DFT results

DFT (r2SCAN) predicts that the yttrium niobium oxide YNbO4 (Cmmm) has a hole effective mass m_h* harmonically averaged over directions of 2.253 m_e.
DFT (PBE) gives OPb2Te (R-3m) an average volume per atom of 26 Å³ per atom.
DFT (PBEsol) gives the titanium nickel aluminum antimonide Ti2Ni2AlSb (R3m) (+0.8% (0001) biaxial strain) an electron band mass of 0.84 m_e.
GFN1-xTB (tight binding) gives C4GeSi4Sn (P3m1) (-2% (10-10) biaxial strain) a DOS within ~0.2 eV of E_F of 0.049 states/eV per atom, an E(ε) − E(0) of 11.68 meV per atom and a direction-averaged in-plane stress σ_ip (positive for tension) of -7.122 GPa.
WC gives Ga2AsSb (P3m1) a theoretical VBM–CBM gap of 0.0 eV. In experiments on GaAs0.5Sb0.5 (alloy, F-43m), the band gap is 0.81 eV.
DFT (LDA) predicts that a 2D sheet of Bi2GeS4 has an average nearest-neighbour interatomic distance of 2.667 angstrom, a thickness between the outermost atoms of 9.851 angstrom, an a of 3.861 angstrom and a mean distance d_avg of the 6 nearest atoms from the Bi site of 2.807 angstrom.
DFT (PBEsol) predicts that a sheet of NiBr2 has a valence band maximum below the vacuum level of 5.8 eV.
LDA (VWN) predicts that a 2D sheet of GePb3SSe2Te (remark: doubtful) has a hole effective mass m_h* harmonically averaged over directions of 0.184 m_e.